Computed values

When the SiF₂CH₃* fragmentation step giving CH₃* + SiF₂* on a CoSi₂(110) slab with an Co/Si mixed termination is calculated with r2SCAN+rVV10//rev-vdW-DF2 (remark: the same calculation in rev-vdW-DF2 missed its lab check), the activation barrier from the adsorbed reactant is 0.72 eV.
We ran r2SCAN on NbN (Fm-3m) (under a constant hydrostatic pressure of 4 GPa, in tension along [111], other stresses relaxed, stress and strain counted from the hydrostatic state) (remark: in r2SCAN the structure is unstable, or nearly so, even before it's strained) and found that its true tensile stress (at 60% tensile strain) is 103.8 GPa.
We ran PBEsol ΔSCF on r2SCAN+rVV10 geometries on an Al atom (bonded to 2 C and Cl, and to Ge of the surface) of intact adsorbed AlMe2Cl on buckled-dimer Si₀.₅Ge₀.₅(100)p(2×2) surface without adsorbates (0.82 nm⁻² coverage) (remark: its lab check passed, but had no case like this; one random arrangement of the alloy; its calibration, in a metal, may not carry over; at best metastable, as a reacted form is lower) and found that its core-level Al 2p3/2 binding energy (from the vacuum level of the adsorbate-free surface, calibrated to one measured line) is 77.84 eV.
We ran HSE06+rVV10 on r2SCAN+rVV10 geometries on Cd adatom on a free-standing InSe monolayer containing a single top-layer Se vacancy (remark: not checked against measurements) and found that its barrier to pass through the sheet from where it lands (from above) is 1.30 eV and its barrier to pass through the sheet from where it lands (from below) is 1.15 eV.
When an O atom (bonded to 3 Ga; 2.44 Å from the defect) at an O vacancy (charge +2; the missing O was bonded to 1 In and 3 Ga; nearest metals Ga at 2.2 Å, Ga at 2.3 Å, Ga at 2.3 Å, In at 2.7 Å and Ga at 3.0 Å) in a-In-Ga-O (cation ratio In:Ga = 1:1) is calculated with HSE06 on r2SCAN geometries (remark: such values missed their lab check; a learned potential made the glass), the quadrupole coupling C_Q of ¹⁷O is 6.73 MHz.
When InAlP2 (P-4m2) with O on 6.25% of the P sites (1.4×10²¹ cm⁻³) (ordered alloy, periodic array of neutral dopants, at the undoped r2SCAN lattice, no spin-orbit coupling) is calculated with r2SCAN (remark: not checked against measurements; other states lie between the host-like edges), the calculated change in the band gap on doping (between the host-like band edges) is 0.254 eV.
When the reaction O-TiCl3* + H2O → O-TiCl2(OH)* + HCl (co-reactant's ligand exchange; following O-H* + TiCl4 → O-TiCl3* + HCl; the grafted Ti is bonded to one O and two OH of the surface) on α-Al₂O₃(0001) bearing 15.3 bridging OH per nm² (hydroxylated) (slab area 1.37 nm² per cell) is calculated with r2SCAN+rVV10, the highest occupied level of the slab (before the step, relative to vacuum) is -7.06 eV, the lowest unoccupied level of the slab (before the step, relative to vacuum) is -4.18 eV, the highest occupied level of the slab (after the step, with any gaseous product gone, relative to vacuum) is -6.68 eV and the lowest unoccupied level of the slab (after the step, with any gaseous product gone, relative to vacuum) is -3.34 eV.
When Ti₅Si₃ (pentatitanium trisilicide) (P6₃/mcm) (Mn₅Si₃ structure, under uniaxial tensile stress along [0001]) is calculated with PBEsol (remark: not checked against measurements; in r2SCAN an instability sets in before the peak), the engineering tensile strain at the peak stress is 22.5 %.
We ran optB88-vdW//rev-vdW-DF2 on Si2H6 adsorbed on Si-terminated tetragonal WSi2(112) precovered with 4.8 CH3 per nm² (1.24 nm² cell) (remark: the same calculation in rev-vdW-DF2 missed its lab check on clean surfaces) and found that its adsorption energy (negative if bound) is -0.35 eV and its change in adsorption energy from the clean surface (positive if weaker) is 0.12 eV.
When an interface-adjacent O vacancy in the Al₂O₃/4H-SiC(0001) heterostructure (3.4 Å into the amorphous Al2O3 from interface 1, the Si face, (0001), of 4H-SiC against Al2O3, total charge +1, reaction: H in the O vacancy → the vacancy + H on a nearby anion) is calculated with HSE06 (remark: one path at one site in one model; may include a change elsewhere in the stack; the products have a lower arrangement; not checked against measurements), the reaction energy (final less initial state) is 1.48 eV.
We ran detailed balance with unit sticking on r2SCAN+rVV10//rev-vdW-DF2 on CH₃Br on a ScSi(010) surface terminated by both Sc and Si atoms (indexed with c < a < b) (remark: the same calculation in rev-vdW-DF2 missed its lab check on binding energies) and found that its log10 of the desorption rate constant in s⁻¹ (200 °C) is 7.7, its log10 of the desorption rate constant in s⁻¹ (300 °C) is 8.9 and its log10 of the desorption rate constant in s⁻¹ (400 °C) is 9.7.
We ran rev-vdW-DF2 on the elementary step AlClI* → AlCl* + I* on the Al/Cu-terminated η2-CuAl(001) surface, with cell axes ordered b < c < a and found that its Al-I distance in the transition state (breaking bond) is 3.13 Å, its magnitude of the transition state's imaginary frequency (rigid slab) is 40 cm-1, its net Bader charge on the adsorbate in the transition state is -0.93 e and its zero-point correction to the forward barrier is -0.01 eV.
When O at an interstitial site in amorphous In-Ga-Zn oxide (In:Ga:Zn = 2:1:3 at. ratio) (at a site where it rests at charge 0 as a peroxide ion, with O bonded to Zn at 2.01 Å, Ga at 2.13 Å, Zn at 2.39 Å, and O bonded to Zn at 1.98 Å, Zn at 2.09 Å, In at 2.50 Å) is calculated with r2SCAN (remark: a learned potential made the glass; not checked against measurements, and a related check on crystals missed; one site in one model; includes a lasting rearrangement of the glass), the transition level above valence band (0/-2) is 0.74 eV.
When B_Si in 3C-silicon carbide (F4̄3m) (total magnetic moment 1 μB for q = 0 and 0 μB for q = -1) is calculated with HISS (remark: this method missed its lab check), the transition level above valence band (0/-1) is 0.78 eV and the transition level below conduction band (0/-1) is 1.97 eV. As measured, SiC (3C, F-43m) has a defect level above the valence band of 0.735 eV (for B, 300 K, acceptor) and a defect level above the valence band of 350 meV (for B, shallow acceptor).
We ran PBEsol on rock salt AlN with Ga on 4.17% of the cation sites and La on 4.17% of the cation sites (stress-free, one quasi-random Al44Ga2La2N48 cell) (remark: the same calculation in r2SCAN+rVV10 missed its lab check) and found that its energy relative to the wurtzite phase is 334.2 meV per formula unit.
We ran harmonic transition-state theory on optB88-vdW//rev-vdW-DF2 on the reaction Pt(CH3)2(CO)2* → Pt(CH2)(CH3)(CO)2* + H* on Si-terminated PtSi(011) (axes b < a < c) precovered with 2.5 H per nm² (cell cross-section 1.58 nm^2) (remark: the same calculation in rev-vdW-DF2 missed its lab check on clean surfaces' barriers; may be too fast, as any rise to the separated fragments isn't counted) and found that its log10 of the reaction probability per collision from the gas (300 °C, if the layer doesn't block it) is -4.7.
We ran r2SCAN on substitutional Zr on the Si site at a perfect screw dislocation in Si (silicon) (Fd3̄m) (Burgers vector 1/2⟨110⟩, line along ⟨110⟩, core structure: glide set, reconstructed with a double period, one defect per 15.4 Å of line) and found that its distance from Zr to its nearest atom (in the bulk, charge 0) is 2.54 Å, its Löwdin charge of Zr (in the bulk, charge 0) is 0.62 e and its relaxation volume (in the bulk, charge 0) is 6.6 Å³.
When the recoil ejection of SO2 from the surface of monolayer of MoS2, then modified (S replaced by 2 O: 2.9 per nm²) (kick along the outward normal to the group SO2 as a whole with ligands that it shared with its neighbours, which has 1 S-O and 1 O-Mo bonds to the surface and whose S lies 0.87 Å below the highest atom, 1.40 nm² cell at 0 K) is calculated with r2SCAN molecular dynamics (remark: not checked against measurements; may be off, as the trajectory didn't conserve energy well; the threshold for a recoil of one of its atoms alone could be quite different), the threshold recoil energy is 2.52 eV and the ratio of the threshold recoil energy to the frozen-atom removal energy is 0.83.
We ran r2SCAN ΔSCF on r2SCAN+rVV10 geometries on a C atom (in C12H29O4Zr; bonded to H, O and 2 C; C-O 1.46 Å, C-C 1.51 Å) of reacted Zr(OiPr)4 (turned into C12H29O4Zr (with H from the slab, on O)) on (101) surface of α-cristobalite SiO₂ with a single-silanol density of 4.9 nm⁻² (0.61 nm⁻² coverage) (remark: its lab check passed, but had no case like this; other products may be lower) and found that its core-level C 1s binding energy (from the vacuum level of the adsorbate-free surface, calibrated to one measured line) is 292.00 eV.
When the second transition state in the aqueous oxidation of the Si-Sn bond of SiF3-SnH3 (a cluster model of SiGeSn) by H2O2 (3 further explicit waters, etchant at 1 mol/L, multistep oxidation; at this point: Si-O forms) is calculated with ωB97M-V/SMD//B3LYP-D4, the Si-Sn Wiberg bond order (bond to the leaving group) is 0.82, the intrinsic atomic orbital charge on the central Si is 1.61 e, the intrinsic atomic orbital charge on the leaving Sn is 0.37 e and the Si-O Wiberg bond order (forming bond) is 0.10.
When the gas-phase dissociative ionization e⁻ + Nb(O)H(OiPr)2 → NbH(OiPr)2 + O⁺ + 2 e⁻ is calculated with B2GP-PLYP-D3(BJ)//ωB97X-D3(BJ) (remark: not checked against measurements), the thermochemical threshold energy at 0 K is 21.49 eV.
We ran PBEsol on r2SCAN+rVV10 geometries on Ba-substituted perovskite SrTiO₃ (4 Ba on Sr sites per 8 formula units) (one quasi-random cell, (110) film at -2% biaxial strain, space group Ama2, pseudocubic axes a ≤ b) (remark: not checked against measurements; for one orientation of the dopants) and found that its mean Born effective charge of Ti along a is 6.64 e, its mean Born effective charge of Ti along b is 6.64 e, its mean Born effective charge of Ti along c is 7.23 e, its mean Born effective charge of O along a is -3.11 e, its mean Born effective charge of O along b is -3.11 e and its mean Born effective charge of O along c is -3.30 e.
We ran rev-vdW-DF2 on Mo-site Pt in free-standing 2H-MoSe₂ single layer (remark: such values missed their lab check) and found that its transition level above valence band (+1/0) is 0.17 eV.
When an unsupported Ø 0.83 nm nanowire with [100] axial orientation, made of Nb₃Al (triniobium aluminide) (Pm3̄n) (16-atom Al₄Nb₁₂ repeat unit, axial transport at 300 K) is calculated with r2SCAN (remark: not checked against measurements; magnetic here, unlike the bulk, perhaps spuriously; another spin state competes; another spin state is nearly tied, and may conduct very differently; very sensitive to the Fermi level), the ballistic conductance is 1.34 G₀, the ballistic conductance per cross-sectional area is 0.191 ×10¹⁵ S/m², the ratio to the bulk's ballistic conductance per area is 0.198, the ratio to the bulk's conductivity (at the same constant relaxation time) is 0.258 and the share of the ballistic conductance in the better-conducting spin channel is 83 %.
We ran r2SCAN on an O atom (bonded to 3 Ga; 2.86 Å from the defect) at interstitial H (charge -1; as H on metal; nearest metals Zn at 1.6 Å, Ga at 1.7 Å, Ga at 3.0 Å, Ga at 3.1 Å and Ga at 3.6 Å) in amorphous Ga-Zn oxide (Ga:Zn = 5:1) (remark: not checked against measurements; a learned potential made the glass; usually not the lowest form at this charge; without the cell's charged background, about 0.2 eV higher per unit of positive charge; with the core hole its sign may differ) and found that its initial-state O 1s binding-energy shift (relative to its element's mean in the defect-free film) is 0.70 eV and its initial-state O 1s binding-energy shift (relative to the same atom without the defect) is 0.02 eV.
When an O atom (bonded to 1 Ga and 2 Zn; 3.10 Å from the defect) at an O vacancy holding two H (charge +2; as one H on metal and a hydroxyl; the missing O was bonded to 1 Ga and 3 Zn; nearest metals Zn at 1.7 Å, Zn at 2.0 Å, Zn at 2.9 Å, Ga at 3.0 Å and Zn at 3.1 Å) in a-Ga-Zn-O (cation ratio Ga:Zn = 1:2) is calculated with r2SCAN (remark: not checked against measurements; a learned potential made the glass; includes a lasting rearrangement of the glass; without the cell's charged background, about 0.2 eV higher per unit of positive charge; with the core hole its sign may differ), the initial-state O 1s binding-energy shift (relative to its element's mean in the defect-free film) is -0.36 eV and the initial-state O 1s binding-energy shift (relative to the same atom without the defect) is -0.07 eV.
We ran LC-ωPBE-D3(BJ)/SMD//B3LYP-D4 on the aqueous cleavage of the Si-O bond of Si(CH2CH2CF3)(OH)2-OSiH3 (a cluster model of a low-k film or a silane's monolayer) by acid hydrolysis with H3O⁺ (3 further explicit waters, etchant at 1 mol/L, associative path) (remark: this method missed its lab check; the change with temperature is unreliable; probably too high, as the hydronium must stay beside the bond) and found that its log10 of the Eyring rate per bond in s⁻¹ (80 °C, 1 mol/L of etchant) is -3.5 and its log10 of the Eyring rate per bond in s⁻¹ (160 °C, 1 mol/L of etchant) is -2.6.
We ran r2SCAN ΔSCF on the (Y_Zr + Cl_O) complex in monoclinic zirconia (charge 0, on the O site with 3 Zr at 2.05 to 2.16 Å, atom: Y with 6 O at 2.17 to 2.35 Å and 1 Cl at 2.69 Å, part of the defect) (remark: such values missed their lab check, which had only other elements) and found that its core-level Y 3d binding-energy shift (relative to Y on Zr's site at charge -1) is 0.48 eV, its initial-state part of the Y 3d shift (relative to Y on Zr's site at charge -1) is 0.54 eV and its final-state (screening) part of the Y 3d shift (relative to Y on Zr's site at charge -1) is -0.06 eV.
We ran r2SCAN+rVV10 on a single Co adatom on Mo(110) with Sb in a quarter of its top layer (remark: the adatom is metastable, as it's lower once it enters or rearranges the surface; functionals disagree on its spin; the added element's arrangement is assumed) and found that its distance to the nearest Mo atom (at its lowest site) is 2.46 Å, its height above the clean surface's outermost atom (at its lowest site) is 1.23 Å, its Bader charge (at its lowest site) is -0.15 e and its magnitude of its Hirshfeld spin moment (at its lowest site) is 1.99 μB.
When the reaction Hf(MeCp)(CH3)* → Hf(CH3)* + (MeCp)* on Si-terminated HfSi(210) (axes b < c < a) is calculated with rev-vdW-DF2, the Hf-C distance in the transition state (breaking bond) is 2.54 Å, the magnitude of the transition state's imaginary frequency (rigid slab) is 71 cm-1, the net Bader charge on the adsorbate in the transition state is -0.13 e and the zero-point correction to the forward barrier is -0.07 eV.
When an O atom (bonded to 2 In and 2 Zn; 2.58 Å from the defect) at an O vacancy (charge +2; the missing O was bonded to 1 In, 1 Ga and 2 Zn; nearest metals Zn at 2.6 Å, In at 2.6 Å, Ga at 2.7 Å, Zn at 2.8 Å and Ga at 3.2 Å) in amorphous 1:1:4 indium-gallium-zinc oxide is calculated with r2SCAN (remark: such values missed their lab check; a learned potential made the glass), the quadrupole coupling C_Q of ¹⁷O is -3.03 MHz and the field-gradient asymmetry η is 0.27.
We ran harmonic transition-state theory on rev-vdW-DF2 on the reaction Rh(acac)(cod)* + O* → Rh(cod)* + CH3C(O)2CHC(CH3)O* on Rh(211) (acac: acetylacetonate, cod: 1,5-cyclooctadiene) (remark: this method missed its lab check on barriers; the path may rise further; a lower path, on which other bonds change too, may exist; the barrier may be far too high, as the path may not begin at the reactant's lowest pose; only an estimate, as no saddle converged) and found that its log10 of the forward rate constant in s⁻¹ (200 °C, per site at unit coverages) is -7.8, its log10 of the forward rate constant in s⁻¹ (300 °C, per site at unit coverages) is -4.4, its log10 of the forward rate constant in s⁻¹ (400 °C, per site at unit coverages) is -2.0 and its log10 of the backward rate constant in s⁻¹ (300 °C, per site at unit coverages) is -2.8.